First-principles data

According to GGA-PBEsol, 6H-SiC in P63mc (started as P63mc (form 1)) has a relative total energy (R3m phase taken as zero) of -0.17 meV/atom.